First-principles data

r2SCAN+rVV10 gives single Hf atom on freestanding 1H-phase WSe2 monolayer with both Se atoms removed from each of two neighbouring columns (relaxed adsorbed position, 77 atoms per periodic cell of the sheet) a highest occupied level relative to vacuum on the atom side of -4.89 eV and an E_LUMO − E_vac (atom side) of -4.14 eV. r2SCAN + one-dimensional multiphonon theory with HSE06 coupling gives Nb incorporated on the In sublattice (Nb_{In}) in zinc-blende InP (space group F-43m, #216) (M_tot = 1 μ_B at q = +1, M_tot = 2 μ_B at q = 0) (remark: from an extrapolated curve; other routes probably dominate; such values missed their lab check badly, and real capture can be far faster) a direct NMP hole capture cross section, 300 K, charge state 0 of 5.5e-21 cm². DD-PBE0 on HSE06 geometries gives Mn on Ga's site in zinc-blende GaAs (space group F-43m) (charge 0, spin 2, about C3v symmetry, nucleus: Mn with 4 As at 2.50 to 2.52 Å, part of the defect and with the most spin) a local spin population from Voronoi analysis of 4.388 electrons. optB88-vdW//rev-vdW-DF2 predicts that the reaction Ir(C2H4)2(Cp)* → Ir(C2H4)(Cp)* + C2H4* on Ir(211) precovered with 5.5 H per nm² (in-plane cell area 1.82 nm²) (remark: the same calculation in rev-vdW-DF2 missed its lab check on clean surfaces' barriers) has a transition-state energy relative to the gas-phase reactant of -2.49 eV. HSE06 on r2SCAN geometries predicts that an O atom (bonded to 1 In and 2 Ga at 1.85 to 2.09 Å) in amorphous InGaO_x (In/Ga = 2/1) (defect-free quenched configuration #3) (remark: such values missed their lab check; a learned potential made the glass) has an electric quadrupole coupling constant C_Q of the O-17 nucleus of 6.30 MHz. RPBE//rev-vdW-DF2 predicts that Co(CH2CHCH2)(CO)3* dissociation to Co(CO)3* and CH2CHCH2* on the Si-terminated CoSi2(111) surface at a precoverage of 8.1 H nm⁻² (in-plane cell area 1.49 nm²) (remark: the layer has a lower arrangement that the search missed; a lower path may have been missed; any barrier to entering the layer is left out) has a transition-state energy relative to the gas-phase reactant of 0.72 eV. HSE06 predicts that B on C's site next to Ge on Si's site in 4H-SiC (space group P63mc) (4H polytype, charge 0, spin 1/2, on the hexagonal site of Si and the quasi-cubic site of C, about C1 symmetry, nucleus: Si with 3 C at 1.89 to 1.90 Å and 1 B at 1.91 Å, 1.91 Å from the atom with the most spin, mean of 2 alike) (remark: the isotropic part lacks core polarization) has a ²⁹Si isotropic hyperfine coupling constant of 20.1 MHz and an anisotropic ²⁹Si hyperfine constant b (A∥ = a + 2b) of 0.36 MHz. transition-state theory on RPBE with PBEsol's prefactor predicts that a Co adatom on Ru(10-10) (remark: the same calculation in r2SCAN+rVV10 missed its lab check on barriers; the slab's magnetism may be an artefact) has a surface-diffusion hop rate per path, lowest-barrier direction, 25 °C of 4.9e+06 s⁻¹, a surface-diffusion hop rate per path, lowest-barrier direction, 100 °C of 8.6e+07 s⁻¹, a surface-diffusion hop rate per path, lowest-barrier direction, 250 °C of 2.3e+09 s⁻¹ and a surface-diffusion hop rate per path, lowest-barrier direction, 400 °C of 1.4e+10 s⁻¹.